DFT-HSE06 run on c-Si, substitutional Sb atom, charge state +1 finished: distance from Sb to Si (the 4 nearest Si) = 2.54 Å, stretching force constant between Sb and Si (the 4 nearest Si) = 7.8 eV/Å²